crystal, symmetry, system, method, remark, result, expt.
trigonal sulfur, P3121, "neutral oxygen at an interstitial site (O_{i}), supercell of 24 atoms", GGA-PBE, -, calculated widest gap in the density of states around E_F 1.971 eV; calculated E_LUMO − E_HOMO 1.971 eV, "undoped S (orthorhombic, Fddd): band gap = 2.6 eV"
monoclinic NaLiSb2Se4(010) slab, Cm, slab thickness = 11.5 Å, HSE06@PBE, -, calculated smallest valence-to-conduction band gap at the same k-point 0.915 eV, -
tetragonal cadmium aluminate, I41/amd, "substitutional thallium on the cadmium site (Tl_{Cd}), site fraction 1/4", SevenNet-0 (machine-learned potential), -, substitution energy E_sub 1.81 eV, -
scheelite-type lead tungstate(001) slab, I41/a, slab thickness = 11.9 Å, HSE06@PBE, -, EA 3.60 eV, -
Hf2ZrCN2, P-3m1, -, r2SCAN+rVV10, -, DOS within ~0.2 eV of E_F 0.263 states/eV per atom, -
spinel zinc indate, -, -, GGA-PBEsol, doubtful: two programs disagree under PBEsol, hole conductivity effective mass (directional harmonic mean) 1.593 mₑ, -
hexagonal Ta5NbN6(10-10) slab, P-62m, slab thickness = 4.5 Å, rev-vdW-DF2, -, DOS within ~0.2 eV of E_F 0.992 states/eV per atom, -
rhombohedral Sc2BiAlO6, R3, "neutral vacant bismuth site (Va_{Bi}), 40-site supercell, all Δμ = 0 relative to the elemental phases", GGA-PBE, -, defect formation enthalpy ΔH_f 3.43 eV, -